Crystal	Symmetry	System	Theory	Remark	Result
AlTa2	I4/mcm, no. 140	(101) surface, 17.8 Å slab	HSE06	doubtful: it includes the strain energy of another functional's geometry	surface energy 2.58 J/m²
Pt3Sn4	R-3m	neutral Sn vacancy (6-fold site), 28-atom cell	MS1	-	density of states within about 0.4 eV of the Fermi level 0.353 states/eV per atom
Zr6NO	P-31c	-	mBEEF	-	density of states within about 0.4 eV of the Fermi level 0.639 states/eV per atom
Fe3Al2Si3	P-1	W substituting for Al (15-fold site), 1 in 8	r2SCAN	-	net spin moment of the cell 3 μB; largest spin moment on one atom 1.241 μB
portlandite CaH2O2	-	point defect V_{H}^×, supercell of 45 atoms	HSE06+D3(BJ)	-	computed widest gap near the Fermi level 3.099 eV; computed gap between filled and empty levels 3.046 eV; net spin moment of the cell 1 μB; largest spin moment on one atom 0.903 μB
Ir5V	Cmmm, no. 65	-	PET-MAD-S 1.6 (machine-learned potential)	-	volume 14.0 Å³ per atom
Br6Cs2IrLi	P-3m1, no. 164	point defect Se_{Br}, 1 out of 18	PBEsol	-	net spin moment of the cell 1 μB; largest spin moment on one atom 0.345 μB
CGe2Si5	Amm2, no. 38	point defect O_{C}, 1 out of 4	SevenNet-0 (machine-learned potential)	-	substitution energy -2.78 eV